First-principles data

According to r2SCAN ΔSCF, Al on Ti's site next to Mg on Ti's site in rutile TiO2 [P42/mnm] (charge -3, atom: Mg with 6 O at 2.03 to 2.07 Å, part of the defect) (remark: such values missed their lab check, which had only other elements; the frozen core may make Mg's shifts 10 to 20% too large) has a Mg 2p XPS chemical shift vs. Mg on the Ti site (q = -2) of -0.02 eV, a Mg 2p initial-state CLS vs. Mg_Ti (q = -2) of -0.03 eV and a final-state screening term in ΔE_B(Mg 2p) relative to Mg_Ti(q = -2) of 0.01 eV.

At the HSE06 ΔSCF on r2SCAN geometries level, C on Si's site next to Mg on Si's site in 4H-SiC [P63mc] (4H polytype, charge -2, on the Si site with 4 C at 1.88 to 1.89 Å, atom: Mg with 4 C at 2.08 to 2.12 Å, part of the defect) (remark: such values missed their lab check, which had only other elements; the frozen core may make Mg's shifts 10 to 20% too large) shows a Mg 2p XPS chemical shift vs. Mg on the Si site (q = -2) of 0.03 eV.